Cu2 S4 V1, P at the S position (P$_{\mathrm{S}}$) in a sheet, site fraction 1/16 by r2SCAN meta-GGA => lattice parameter along the a axis 5.204 Å, thickness between the outermost atoms 3.201 Å, average nearest-neighbor distance at the 3-coordinate dopant site 2.324 Å, relative variation of the area per atom -7.103 %
LaNi4Cu (P-6m2), Au substituting for Cu, 1 in 6 by GGA-PBEsol => DOS within ~0.4 eV of E$_F$ 0.999 states/eV per atom, spin polarisation of the electronic states near the Fermi level -15.84 %, maximum spin magnetic moment on a single atom 0.177 μB
Hf3 In1 N1 (Cmcm), neutral In-site vacancy (V$_{\mathrm{In}}$), 30-atom supercell, elemental reference states by HSE06 hybrid DFT (remark: doubtful: it includes the strain energy of another functional's geometry) => formation energy 2.74 eV
Ag1 Cu1 Hf2 K2 S6 (Amm2) by r2SCAN meta-GGA (remark: doubtful) => reciprocal of the direction-averaged inverse hole effective mass 0.636 m_0
Ta2CoNi5Al4 (I4/mmm) by r2SCAN meta-GGA => ΔE$_f$ -0.48 eV/atom
Ba1 Li2 Sb2 Sr1 (P$\bar{3}$m1), (11$\bar{2}$0) surface plane, film thickness 7.2 Å by r²SCAN+D3(BJ)-ATM => CBM depth below vacuum 2.56 eV
Ba1 Co1 O3 (Cmcm), (100) surface plane, film thickness 11.4 Å by HSEsol => calculated bandgap energy 1.84 eV
CaFeSbO5 (C2/c), Mn substituting for Fe, 1 in 4 by HSE06 hybrid DFT => substitutional energy 0.39 eV
Ru2GeSi (Fm-3m), (110) surface, 8.4 Å film by GGA-PBEsol (remark: doubtful) => DOS within ~0.2 eV of E$_F$ 0.474 states/eV per atom
Ba3 Fe1 N3 (P6$_3$/m), B at the N position (B$_{\mathrm{N}}$), site fraction 1/12 by r2SCAN meta-GGA => DOS within ~0.4 eV of E$_F$ 0.239 states/eV per atom, spin polarisation of the electronic states near the Fermi level -24.24 %, net μ$_{spin}$ per cell 1.895 μB, maximum spin magnetic moment on a single atom 1.677 μB
Be1 S2 Zn1 (Cm), (010) surface plane, film thickness 5.4 Å by HSE06 hybrid DFT => calculated lowest direct bandgap 3.521 eV
La4 Po1 Te3 (Pm$\bar{3}$m), neutral Po-site vacancy (V$_{\mathrm{Po}}$), 32-atom simulation cell by GGA-PBEsol => DOS within ~0.4 eV of E$_F$ 0.749 states/eV per atom